Computed values

TiRhCu [#107], neutral oxygen in an interstitial position (O_i), supercell size: 27 atoms by LDA => density of states within about 0.4 eV of the Fermi energy 0.615 states/eV per atom
TaSn4Se10 [#164], bismuth at the tin position (BiSn) (site 2 of 2), sublattice concentration 1/12 by HSE06+D3(BJ) => density of states within about 0.4 eV of the Fermi energy 0.162 states/eV per atom
WMnPd14 [#123], neutral tungsten-on-palladium antisite (WPd) (site 4 of 5), supercell size: 32 atoms by PBEsol => density of states within about 0.4 eV of the Fermi energy 0.921 states/eV per atom, electron spin polarization in an energy window around EF 2.32 %, total magnetic moment per cell 7.503 μB, largest local spin magnetic moment μ_spin 3.652 μB
Fe2CoGe [F-43m], Rh substituting for Fe (next to 4 Fe and 4 Ge), 1 in 16 by r²SCAN => density of states within about 0.4 eV of the Fermi energy 0.573 states/eV per atom, electron spin polarization in an energy window around EF -27.97 %, total magnetic moment per cell 45.38 μB, largest local spin magnetic moment μ_spin 2.925 μB